{"formula": "K12C2TeSe", "sg": "P2/m", "xc": "PBEsol", "ρ [g cm⁻³]": 1.647, "average nearest-neighbour interatomic distance [Å]": 3.049, "lattice parameter a [Å]": 9.394, "b [Å]": 5.383, "β (conventional cell) [°]": 102.2, "mean Se–neighbor distance (6 nearest neighbors) [Å]": 3.245}
{"formula": "In4BiP3", "sg": "I4mm", "xc": "PBEsol", "ρ [g cm⁻³]": 6.584, "average nearest-neighbour interatomic distance [Å]": 2.730, "lattice parameter a [Å]": 6.432, "c [Å]": 9.280, "mean Bi–neighbor distance (4 nearest neighbors) [Å]": 2.987, "mean P–neighbor distance (4 nearest neighbors) [Å]": 2.701}